Simulation summary

r²SCAN+rVV10 run on methylated amorphous SiO2 with 2.8 × 10¹⁴ Si-CH3/cm² and 1.4 × 10¹⁴ OH/cm² (SiOCH model), reaction Ru(tmm)(CO)3 → Ru(tmm)(CO)2* + CO (Ru(tmm)(CO)3 = tricarbonyl(trimethylenemethane)ruthenium) at a full inhibitor layer of acetic acid (bound by AcOH + OH* → C2H3O2* + H2O; 0.7 per nm²), simulation cell cross-section 1.45 nm² (remark: an unconfirmed saddle; one patch of a glass that a learned potential made; the slab may have a lower form) finished: Bader charge on the reacting O atom in the transition state = -1.67 e, Bader charge on the reacting Ru atom in the transition state = 0.87 e, Bader charge on the reacting C atom in the transition state = 1.14 e
r²SCAN+rVV10 run on amorphous HfO2 surface bearing 6.7 OH groups per nm², reaction O-H* + HfI4 → O-HfI3* + HI at a full inhibitor layer of acetylacetone (enol) (bound by Hacac + OH* → C5H7O2* + H2O; 3.3 per nm²), less one molecule per cell,, simulation cell cross-section 1.19 nm² (remark: an unconfirmed saddle; one patch of a glass that a learned potential made) finished: Bader charge on the reacting O atom in the transition state = -1.26 e, Bader charge on the reacting H atom in the transition state = 0.09 e, Bader charge on the reacting Hf atom in the transition state = 2.38 e, Bader charge on the reacting I atom in the transition state = -0.06 e
r²SCAN+rVV10 run on hydroxyl-terminated α-Al2O3(0001), 15.3 bridging OH per nm², reaction O-H* + SiH(NMe2)3 → O-SiH(NMe2)2* + HNMe2 (first ligand exchange), periodic surface cell, 1.37 nm² finished: Bader charge on the reacting O atom in the transition state = -1.61 e, Bader charge on the reacting H atom in the transition state = 0.54 e, Bader charge on the reacting Si atom in the transition state = 3.08 e, Bader charge on the reacting N atom in the transition state = -1.38 e
r²SCAN+rVV10 run on Cu2O(100) with 5.6 bridging OH per nm² (a model of copper's native oxide), reaction Ru(tmm)(CO)3 → Ru(tmm)(CO)2* + CO (Ru(tmm)(CO)3 = tricarbonyl(trimethylenemethane)ruthenium) at a full inhibitor layer of bis(dimethylamino)dimethylsilane (bound by SiMe2(NMe2)2 + H* → SiC4H12N* + C2H7N; 1.4 per nm²), 1.43 nm² cell finished: Bader charge on the reacting O atom in the transition state = -1.19 e, Bader charge on the reacting Ru atom in the transition state = 0.82 e, Bader charge on the reacting C atom in the transition state = 1.01 e
r²SCAN+rVV10 run on amorphous TiO2 surface bearing 4.1 OH groups per nm², reaction O-H* + Ru(tmm)(CO)3 → O-Ru(CO)3(tmm·H)* (Ru(tmm)(CO)3 = tricarbonyl(trimethylenemethane)ruthenium) at a full inhibitor layer of (dimethylamino)trimethylsilane (bound by SiMe3(NMe2) + H* → SiC3H9* + C2H7N; 3.4 per nm²), less one molecule per cell,, simulation cell cross-section 1.46 nm² (remark: one patch of a glass that a learned potential made) finished: Bader charge on the reacting O atom in the transition state = -1.17 e, Bader charge on the reacting H atom in the transition state = 0.50 e, Bader charge on the reacting Ru atom in the transition state = 1.02 e, Bader charge on the reacting C atom in the transition state = -0.19 e